When the reaction H(g) + Cl* → HCl(g) (abstraction by a radical) at a surface Si atom on Si(111) surface covered with adsorbed chlorine (surface cell area 1.15 nm²) is calculated with r2SCAN+rVV10 (remark: not checked against measurements), the precursor-state adsorption energy before reaction (negative = bound) is -0.05 eV, the net reaction energy including product desorption, from separated reactants to separated products is -0.40 eV, the energy change from separated reactants to products still adsorbed on the surface is -0.65 eV and the product desorption energy is 0.25 eV. When perovskite BaZrO3 ((001) film at 0% biaxial strain, space group I4/mcm) is calculated with r2SCAN+rVV10 (remark: not checked against measurements; its symmetry isn't settled), the O contribution to the valence band maximum is 0.99, the Zr character of the CBM is 0.89 and the Ba character of the CBM is 0.07. We ran RPBE//rev-vdW-DF2 on the surface reaction Al(CH3)Cl_ads → AlCl_ads + CH3_ads at the Al/Ni-terminated (110) surface of NiAl (remark: this method puts whole depositions too far uphill) and found that its reaction energy E_rxn, non-interacting separate adsorbates is 0.68 eV. We ran transition-state theory on optB88-vdW//r2SCAN+rVV10 on RuO4 adsorbed on a full inhibitor layer of hexanethiol (bound by HexSH → C6H13S* + ½ H2; 5.7 per nm²), less one molecule per cell, on bare Ru(0001) (1.57 nm² cell) (remark: not checked against measurements; with estimated vibrations) and found that its Arrhenius activation energy for molecular desorption (250 °C) is 3.72 eV, its common logarithm of k_des in s⁻¹ for the molecularly adsorbed species leaving intact at 150 °C is -26.6, its common logarithm of k_des in s⁻¹ for the molecularly adsorbed species leaving intact at 250 °C is -18.1 and its common logarithm of k_des in s⁻¹ for the molecularly adsorbed species leaving intact at 350 °C is -12.4. We ran ωB97X-D3(BJ) on gaseous OsO4⁻ (doublet, anion of: osmium tetroxide) and found that its ZPE is 0.321 eV, its lowest harmonic frequency is 239 cm⁻¹ and its ω_max (harmonic) is 999 cm⁻¹. We ran PBEsol on wurtzite AlN with Zn on 16.7% of the cation sites and Zr on 16.7% of the cation sites ((0001) film at +3% biaxial strain, one quasi-random Al32Zn8Zr8N48 cell, single domain) (remark: not checked against measurements) and found that its piezoelectric constant e33 is 3.14 C/m2, its piezoelectric constant e31 is -0.52 C/m2, its piezoelectric constant e15 is -0.14 C/m2 and its substrate-clamped piezoelectric coefficient (e31,f) is -2.50 C/m2. When the (101) surface of Ni2Si (Pnma) (outer planes as cut: Si/Ni/Ni/Ni at depths of 0.0/0.3/0.6/0.7 Å, axes: 5.0 × 3.7 × 7.0 Å) is calculated with RPBE//rev-vdW-DF2 (remark: not checked against measurements), the E_surf is 1.60 J/m^2. We ran r2SCAN+rVV10 on wurtzite AlN with B on 25% of the cation sites, with the dopants filling whole columns along c (stress-free, Al36B12N48 cell) and found that its density (ρ) is 3.355 g/cm3, its effective polar phonon frequency perpendicular to c is 668 cm⁻¹ and its effective IR-active phonon frequency for E ∥ c is 645 cm⁻¹. When an ordered monolayer of the amine C18H39N (R-NH2 → RNH2*, R = octadecyl) on bare TiN(100) (3.74 molecules per nm², 1 per cell) is calculated with rev-vdW-DF2 (remark: this kind of calculation missed its lab check; such tilts were far too large), the angle between the chain axis and the surface normal is 51 °. We ran r2SCAN+rVV10 on rescaled rev-vdW-DF2 geometries on a subsurface H interstitial at the Mo(321) stepped surface (6 H adatoms per cell (10.8 nm⁻²), the most weakly bound one moved to its preferred subsurface site no deeper than 2.15 Å while the rest remain adsorbed) (remark: the same calculation in rev-vdW-DF2 missed its lab check on pure metals) and found that its ΔE relative to on-surface H is 1.12 eV. We ran ωB97M-V/SMD//B3LYP-D4 on Si-N bond breaking in silicon nitride (modeled by the cluster SiF3-N(SiH3)2) by an aqueous HF/HOAc etchant (explicit solvation by 3 extra waters, 1 molar etchant in preassociated form, associative channel) (remark: this method missed its lab check; ωB97M-V's Si-N barriers are far below those from measured etch rates) and found that its Gibbs free energy barrier at 25 °C (largest rise from the reactants or any preceding minimum, including off-path minima) is 32.7 kJ mol⁻¹ and its log10 of the pseudo-first-order Eyring rate constant per bond in s⁻¹ at 25 °C and 1 mol/L preassociated etchant is 7.1. We ran r²SCAN on an O atom (of a hydroxyl; neighbours Zn at 2.12 Å (which has 4 O), In at 2.29 Å (5 O), In at 2.60 Å (6 O); H at 0.986 Å; 0.99 Å from the defect) at interstitial H (charge +1; as a hydroxyl; nearest metals Zn at 2.6 Å, Zn at 2.6 Å, In at 2.8 Å, In at 2.9 Å and Ga at 3.2 Å) in a-InGaZnO4 at a low density of 5.24 g/cm³ (remark: such values missed their lab check; a learned potential made the glass) and found that its NQCC C_Q for ¹⁷O is -5.01 MHz and its quadrupole asymmetry parameter η is 0.43. When the O-O pair (O_N–O_i) in beta-Si3N4 (P6_3/m, No. 176) (charge -1, Cs symmetry, atom: the defect's O with the longer distance to its nearest Si, with 2 Si as neighbours) is calculated with PBEsol at r2SCAN's lattice (remark: the structure may be metastable in r2SCAN), the Einstein frequency along the stiffest axis (all other atoms fixed) is 853 cm⁻¹. We ran r²SCAN on interstitial H2 in a-InGaZnO with In:Ga:Zn = 3:2:1 (remark: a learned potential made the glass; not checked against measurements) and found that its standard deviation across sites next to voids of the minimum single-hop activation energy for H2 → M–H + OH (q = 0) is 0.16 eV and its standard deviation across sites next to voids of the minimum single-jump diffusion barrier of H2 (q = 0) is 0.44 eV. We ran PBE0-D3(BJ)//ωB97X-D3(BJ) on the gas-phase dissociative electron attachment e⁻ + GaCl3(NHMe2) → GaCl2(NHMe2) + Cl⁻ (remark: not checked against measurements) and found that its thermochemical threshold Eth(0 K) is 0.95 eV. When the etch step SOCl2(g) → Cl (on 1 Hf) + SOCl (on 1 Hf and 1 O) (SOCl2 breaking its S-Cl bond) on bare amorphous HfO2 (1.19 nm² cell) is calculated with RPBE//r2SCAN+rVV10 (remark: not checked against measurements; one patch of a glass that a learned potential made), the intrinsic barrier from the adsorbed state is 0.49 eV, the saddle-point energy relative to the separated reactants is 0.13 eV and the reverse barrier is 1.20 eV. When the gas-phase reaction Sc(iBu)3 → ScH(iBu)2 + Me2C=CH2 is calculated with ωB97M-V//PBE0-D3(BJ) (remark: not checked against measurements; the saddle lies below the separated products), the one-step activation enthalpy at 298 K is 64.9 kJ mol⁻¹, the single-step barrier height in Gibbs free energy at 298 K and 1 bar is 66 kJ mol⁻¹, the single-step barrier height in Gibbs free energy at 500 K and 1 bar is 67 kJ mol⁻¹ and the single-step barrier height in Gibbs free energy at 700 K and 1 bar is 67 kJ mol⁻¹. When P21/c HfO2 with 6.25% of the cations replaced by Dy, charge-balanced by O vacancies at 1.56% site concentration (relaxed lattice parameters and positions (zero stress), one Hf30Dy2O63 SQS, no configurational averaging) is calculated with HSE06, the mean strain-clamped static permittivity, electronic plus ionic is 16.8, the lowest eigenvalue of the clamped static dielectric tensor is 14.5, the middle principal static relative permittivity at fixed strain is 17.2 and the highest principal static k value at fixed strain is 18.7. We ran r2SCAN+rVV10 on the reaction In (adatom) + Ga (top layer) → In (top layer) + Ga (adatom) (an adatom's exchange into the top layer) on clean GaAs(110) (1.35 nm² cell) and found that its ZPVE correction to the activation barrier is -0.02 eV and its ZPE correction to the reaction energy is 0.00 eV. We ran ωB97M-V//r2SCAN+rVV10 on ZrCp(NMe2)3 adsorbed on amorphous SiO2 with 4.1 Si-CH3 per nm² (molecular adsorbate, areal density 0.69 nm⁻²) (remark: not checked against measurements; one small patch, and a learned potential made the glass) and found that its energy of adsorption, negative when adsorption is favorable is -0.86 eV. We ran r2SCAN on r2SCAN+rVV10 geometries on a surface Co atom (bonded to 9 Co, and to 2 Si of the adsorbate; 0.1 Å above the adsorbate-free surface's top heavy atom) beside reacted Si2H6 (split into H4Si2 (on Co) and 2 × H (on Co)) on Co(0001) (clean surface) (1.19 nm⁻² coverage) (remark: other products may be lower) and found that its Bader atomic charge q(Co) in the electronic ground state is -0.15 e, its Bader charge of Co with the core hole (hole charge included) is -0.19 e, its site-resolved Co spin moment in the electronic ground state is 1.54 μ_B and its local spin moment of Co in the presence of the core hole is 0.34 μ_B. We ran RPBE on r2SCAN+rVV10 geometries on single Sn atom on free-standing ML 1T-HfS2 with a top-bottom S vacancy pair at the shortest possible separation (remark: the same calculation in r2SCAN+rVV10 missed its lab check; may not be converged) and found that its −ΔE_ads at the most stable site, relative to the free atom is 2.34 eV, its energy of the transition state for crossing the sheet, with the free atom as zero is -1.20 eV, its energy of the most strongly bound site measured from the adatom state on the pristine sheet is -0.74 eV and its transition-state energy of through-layer migration, adatom on the pristine layer as reference is 0.40 eV. We ran HISS on a trivalent carbon defect bonded to three silicon atoms near the interface of SiO2 on the polar faces of 4H-SiC (interface 2 (SiO2 on the carbon face, (000-1), of 4H-SiC), 0.9 Å into the 4H-SiC) (remark: one site in one model; one charge is only metastable; the same calculation in HSE06 failed its lab check) and found that its +1/0 CTL referenced to the 4H-SiC VBM is -0.10 eV. When SiI/MoSi2(10-11) (hexagonal phase, Si termination) is calculated with rev-vdW-DF2 (remark: this method missed its lab check), the ΔEf (vs. SiH4(g), HI(g), H2(g)) is -1.83 eV. When the gas-phase reaction Ir(MeCp)(CO)2 → Ir(CO)2 + MeCp is calculated with a collision-limit estimate on CCSD(T)//PBE0-D3(BJ) (remark: not checked against measurements; spin-orbit coupling is treated only roughly), the upper limit of log10 k∞ (k∞ in s⁻¹) at 200 °C is -24.4, the upper limit of log10 k∞ (k∞ in s⁻¹) at 300 °C is -16.8 and the upper limit of log10 k∞ (k∞ in s⁻¹) at 400 °C is -11.5. When the gas-phase dissociative electron attachment e⁻ + Hthd → thd⁻ + H (parent molecule: 2,2,6,6-tetramethyl-3,5-heptanedione (enol), thd: the neutral radical of the 2,2,6,6-tetramethyl-3,5-heptanedionato ligand) is calculated with B2GP-PLYP-D3(BJ)//ωB97X-D3(BJ) (remark: not checked against measurements), the thermochemical threshold Eth(0 K) is 1.27 eV. We ran r2SCAN with semicore states on an O atom (bonded to 2 In, 1 Ga and 1 Zn at 1.87 to 2.19 Å) in a-InGaZnO (In:Ga:Zn = 1:3:6) (undefected host, quenched structure no. 3) (remark: such values missed their lab check; a learned potential made the glass) and found that its NQCC C_Q for ¹⁷O is -4.06 MHz. When NbH on Si-terminated NbSi2(10-12) is calculated with rev-vdW-DF2 (remark: the surface itself rearranges), the Bader charge on the adsorbate (net) is 0.17 e, the adsorption-induced work function change at a coverage of one adsorbate per 1.53 nm² is -0.32 eV and the maximum harmonic vibrational wavenumber of the adsorbate is 1196 cm⁻¹. When Fe on Al's site in wurtzite AlN (P63mc) (in the growth that favours it most, with chemical potentials relative to the elements of 0 eV for Fe and -2.23 eV for Al) is calculated with r2SCAN with HSE06 band edges (remark: not checked against measurements), the defect formation energy of the +2 charge state for EF at the valence band edge is 0.06 eV, the defect formation energy of the +1 charge state for EF at the valence band edge is 0.39 eV, the defect formation energy of the 0 charge state for EF at the valence band edge is 1.35 eV, the defect formation energy of the -1 charge state for EF at the valence band edge is 5.08 eV, the defect formation energy of the -2 charge state for EF at the valence band edge is 10.68 eV and the formation energy (EF = Eg/2) is 1.35 eV. When gaseous LaMeCl2 (name: dichloro(methyl)lanthanum) is calculated with binary-encounter-Bethe (BEB) theory on Hartree-Fock orbitals with an ωB97M-V threshold (remark: not checked against measurements; Hartree-Fock's electronic state may differ from DFT's), the Maxwellian-averaged ionization rate coefficient at an electron temperature of 2 eV is 4.7e-16 m³/s, the Maxwellian-averaged ionization rate coefficient at an electron temperature of 3 eV is 3.7e-15 m³/s, the Maxwellian-averaged ionization rate coefficient at an electron temperature of 5 eV is 2.3e-14 m³/s and the Maxwellian-averaged ionization rate coefficient at an electron temperature of 10 eV is 1.1e-13 m³/s. When the reaction MoF6 → MoF5* + F* (opening one of the surface's Si-N bonds) on amorphous Si2N2O functionalized with NH2 at 1.7/nm², OH at 3.4/nm² and NH at 3.4/nm² (1.18 nm² surface unit cell) is calculated with r2SCAN+rVV10 (remark: not checked against measurements; its edge-sharing tetrahedra may be unusually reactive; one patch of a glass that a learned potential made; the slab has a lower form), the reaction energy to the adsorbed products, relative to the separated reactants is -1.58 eV. We ran rev-vdW-DF2 on CH2CHCHC adsorbed on Si-terminated ZrSi2(021) (axes c < a < b) (remark: this method missed its lab check) and found that its E_f (vs. CH4(g), H2(g)) is 3.75 eV.